Compound	Space group	Functional	N(E_F) [states/eV per atom]
Mg₂LiSc₃In₂	P-4m2	DFT-PBEsol	0.809